{"compound": "monoclinic AmO15Sr4Ti5", "space_group": "C2/m", "method": "r2SCAN+U", "sizes of spin moments (with spin-orbit coupling, Am) [μB]": 5.97, "net spin moment (with spin-orbit coupling) [μB per formula unit]": 6.71}
{"compound": "HfMoAl", "space_group": "Imma", "method": "DFT (r2SCAN)", "shear modulus [GPa]": 83.6, "Young's modulus [GPa]": 214, "Poisson ratio": 0.28, "density [g/cm³]": 9.53, "hydrostatic bulk modulus [GPa]": 163, "universal anisotropy index": 0.16}
{"compound": "Rb3Li2PdF9", "space_group": "P-3m1", "method": "DFT (r2SCAN)", "mean electron effective mass [electron masses]": 6.00}
{"compound": "CsLiSnCl6", "space_group": "P312", "method": "r2SCAN+rVV10", "electron mass (in the ab plane) [m_e]": 1.8, "electron mass (along c) [m_e]": 1.3}
{"compound": "tetragonal Cs2I5Sc", "space_group": "I4mm", "method": "r2SCAN+rVV10", "volume [Å³ per atom]": 49.0}
{"compound": "orthorhombic NiSr2Zn3", "space_group": "Pmm2", "method": "DFT (r2SCAN)", "volume [Å³ per atom]": 23.8}
{"compound": "monoclinic CoHf2In", "space_group": "C2/m", "method": "DFT (r2SCAN)", "bulk modulus [GPa]": 113}
{"compound": "tetragonal F5FrK2Pd", "space_group": "P4/mbm", "method": "DFT (r2SCAN)", "electron mass (along c) [m_e]": 6.9}
{"compound": "rhombohedral As3Sb4", "space_group": "R-3m", "method": "r2SCAN+rVV10", "interband ε2 (3 eV)": 18, "interband ε2 (5 eV)": 5.9}
{"compound": "BaGaAs2", "space_group": "C2/c", "method": "r2SCAN+rVV10", "mean Bader charge (Ba) [e]": 1.32, "mean Bader charge (Ga) [e]": 0.64, "mean Bader charge (As) [e]": -0.98}
{"compound": "monoclinic NaPuRbS3", "space_group": "P21/m", "method": "r2SCAN+rVV10", "other spins edge below the valence band top [eV]": 0.59, "other spins edge above the conduction band bottom [eV]": 1.29}
{"compound": "hocartite (Ag2FeS4Sn)", "method": "DFT (r2SCAN)", "electron density of states mass [m_e]": 1.2, "effective density of conduction states at 300 K [per cm³]": 3.3e+19, "distance to the next conduction band of its spin [eV]": 0.14, "hole mass [m_e]": 3.4, "hole density of states mass [m_e]": 6.2, "effective density of valence states at 300 K [per cm³]": 3.9e+20}
{"compound": "hexagonal In3Mg3Pd2Rh", "space_group": "P-62m", "method": "DFT (r2SCAN)", "bulk modulus [GPa]": 88}
{"compound": "trigonal HfO8Se2", "space_group": "P-3m1", "method": "r2SCAN+rVV10", "volume [Å³ per atom]": 14.4}
{"compound": "orthorhombic HfSe3Sn", "space_group": "Pnma", "method": "r2SCAN+rVV10", "shear modulus [GPa]": 17.8, "Young's modulus [GPa]": 44.2, "Poisson ratio": 0.24, "density [g/cm³]": 6.61, "hydrostatic bulk modulus [GPa]": 26.5, "universal anisotropy index": 1.5}
{"compound": "monoclinic AuPd8Se2", "space_group": "Cm", "method": "DFT (r2SCAN)", "electrons per atom (filled shells, Pd 4d)": 9.3, "band centre from the Fermi level (filled shells, Pd 4d) [eV]": -2.59, "electrons per atom (filled shells, Au 5d)": 9.8, "band centre from the Fermi level (filled shells, Au 5d) [eV]": -3.71, "electrons per atom (filled shells, Se 4p)": 4.1, "band centre from the Fermi level (filled shells, Se 4p) [eV]": -5.73}
{"compound": "orthorhombic Ag5Mg6Pt", "space_group": "Cmmm", "method": "DFT (r2SCAN)", "nearest neighbours (Mg–Pt) [Å]": 2.75, "nearest neighbours (Mg–Ag) [Å]": 2.79}
{"compound": "rhombohedral KRhSSe", "space_group": "R3m", "method": "DFT (r2SCAN)", "electron density of states mass [m_e]": 1.5, "effective density of conduction states at 300 K [per cm³]": 4.7e+19, "distance to the next conduction band [eV]": 0.99, "hole mass [m_e]": 1.5, "hole density of states mass [m_e]": 5.8, "effective density of valence states at 300 K [per cm³]": 3.5e+20}
{"compound": "BaAgInBi2", "space_group": "I-4m2", "method": "r2SCAN+rVV10", "mean Bader basin volume (Ba) [Å³]": 30.3, "mean Bader basin volume (Ag) [Å³]": 24.1, "mean Bader basin volume (In) [Å³]": 25.3, "mean Bader basin volume (Bi) [Å³]": 38.4}
{"compound": "monoclinic Br6Cu2Pu", "space_group": "P21/c", "method": "r2SCAN+U+rVV10", "formation energy [eV per atom]": -1.12}
{"compound": "InAlSn2", "space_group": "P4/mmm", "method": "DFT (r2SCAN)", "states at Fermi level with spin-orbit coupling [per eV per atom]": 0.43}
{"compound": "Ba2AuSn2", "space_group": "C2/m", "method": "DFT (r2SCAN)", "resistivity times mean free path along worst axis [×10⁻¹⁶ Ω m²]": 75.8}
{"compound": "hexagonal LiO2Ta", "space_group": "P63/mmc", "method": "DFT (r2SCAN)", "cohesive energy with spin-orbit coupling [eV/atom]": 6.27}
{"compound": "tetragonal CrMg30O32Y", "space_group": "P4/mmm", "method": "r2SCAN+U", "field gradient Vzz (Y) [×10²¹ V/m²]": 1.97, "field gradient's asymmetry (Y)": 0.00, "field gradient Vzz (Cr) [×10²¹ V/m²]": -0.33, "field gradient's asymmetry (Cr)": 0.00, "quadrupole coupling size (Cr) [MHz]": 1.21, "highest NQR line (Cr) [MHz]": 0.604}